When CoYSi (P4/nmm, No. 129) is calculated with DFT (r2SCAN) (remark: without LO-TO splitting), the highest phonon wavenumber at q = 0 (without LO–TO splitting) is 370 cm^-1.
We ran DFT-PBEsol on Ca$_{2}$AsH (P$\bar{3}$m1, No. 164) (remark: doubtful: the cell is unstable against strain in DFT) and found that its second-order elastic constant C$_{11}$ is 67.72 GPa, its second-order elastic constant C$_{12}$ is 18.17 GPa, its second-order elastic constant C$_{13}$ is 0.65 GPa, its second-order elastic constant C$_{33}$ is 57.57 GPa and its second-order elastic constant C$_{44}$ is -6.19 GPa.
We ran WC on CdSrBa$_{2}$S$_{4}$ (P2/m, No. 10) and found that its effective mass of electrons is 0.22 m0.
When AlIn3GeO8 (Cm) is calculated with DFT-PBEsol, the transverse sound velocity v$_{t}$ of the polycrystalline aggregate is 2.878 km s⁻¹ and the Debye temperature Θ$_{D}$ from the average sound velocity is 415.9 K.
When NbZrF$_{6}$ (Fm$\bar{3}$m, No. 225) is calculated with SevenNet-l3i5 (machine-learned potential), the formation energy is -3.04 eV per atom.
We ran DFT (LDA) on Rb2HfCl6 (P-3m1) (remark: doubtful) and found that its effective mass of electrons is 1.82 m0.
When Pd$_{3}$W (I4/mmm, No. 139) (+2% strain along [110], no Poisson relaxation) is calculated with PET-OMAD-S (machine-learned potential) (remark: without LO-TO splitting), the highest phonon wavenumber at q = 0 (without LO–TO splitting) is 215 cm^-1.
We ran DFT (r2SCAN) on MoSrF$_{6}$ (P312, No. 149) (under biaxial strain of +1.6% in the (11$\bar{2}$0) plane, other dimensions fixed) (remark: doubtful: the cells may differ in a second way, such as a distortion that only some of them made, so their differences needn't come from the stated change) and found that its softest optical mode frequency at q = 0 (negative if unstable) is 49.81 cm^-1.
We ran PBEsol+DMFT on Al$_{3}$Ru (P4$_{2}$/mnm, No. 136) and found that its largest lasting magnetic moment of any d shell in the paramagnetic regime is 0.000 μB and its instantaneous d-shell moment (maximum over sites) is 1.353 μB.
When Tl$_{3}$La$_{3}$S$_{3}$TeSe$_{2}$ (Cm, No. 8) is calculated with hybrid DFT (HSE06), the computed E$_{g}$^dir is 2.523 eV.
We ran WC on Au$_{2}$Cs$_{6}$IBr$_{3}$ (C2, No. 5) and found that its effective mass of electrons is 0.59 m0.
We ran rVV10 on GaSc3SeTe5 (Pm) and found that its softest optical mode frequency at q = 0 (negative if unstable) is 16.00 cm^-1.
When Ca2InSn (P4/mmm) is calculated with HSE12s, the density of states within about 0.2 eV of the Fermi energy is 0.322 states/eV per atom.
When LaAl2Si2 (P-3m1) (+3% biaxial strain in the (0001) plane) is calculated with r2SCAN+rVV10, the density of states within about 0.2 eV of the Fermi energy is 0.351 states/eV per atom, the E$_{strain}$ is 14.44 meV/atom and the average in-plane normal stress (+ tensile, − compressive) is 3.471 GPa.
We ran r2SCAN+D3(BJ) on Zn3InGaS6 (R3m) and found that its volume per atom is 20.2 Å3/atom.
We ran hybrid DFT (HSE06) on Ca4Sn2Te3Se3 (C2/m) and found that its volume per atom is 29.7 Å3/atom.
We ran DFT (r2SCAN) on Pt$_{2}$NbMg (P4/mmm, No. 123) and found that its volume per atom is 15.8 Å3/atom.
We ran r2SCAN-L on In$_{2}$CrSbO$_{8}$ (Cmmm, No. 65) (in the MoIn$_{2}$SbO$_{8}$ lattice) and found that its net spin moment is 0.08 Bohr magnetons per atom.
We ran DFT-PBEsol on Al$_{3}$Pd$_{2}$IrY$_{3}$ (P$\bar{6}$2m, No. 189) and found that its bulk modulus B$_{0}$ is 109 GPa.
When GaPS2Se2 (C2) is calculated with WC, the volume per atom is 23.8 Å3/atom.
We ran mBEEF on TiYNO$_{2}$ (I2$_{1}$2$_{1}$2$_{1}$, No. 24) and found that its formation energy is -2.96 eV per atom.
When YLi$_{2}$SbSe$_{4}$ (P2/m, No. 10) is calculated with hybrid DFT (HSE06), the computed E$_{g}$ is 1.60 eV.
When Pb$_{2}$ScNaO$_{6}$ (R3, No. 146) (+0.5% equibiaxial strain in (10$\bar{1}$0)) is calculated with MACE-MPA-0 (machine-learned potential), the E$_{strain}$ is 0.340 meV/atom and the average in-plane normal stress (+ tensile, − compressive) is 0.783 GPa.
When Mg2SeS (P4/nmm) (2 + 2 superlattice) is calculated with MS-PBEl, the computed E$_{g}$ is 2.78 eV.